DFT results

Compound & Symmetry & Method & Result \\
\hline
PuTa3O10 & Fddd & r²SCAN & theoretical energy gap 2.0 eV \\
monoclinic TlCr₂HfO₈ & P2/c & r²SCAN+U & average volume per atom 17 Å^3/atom \\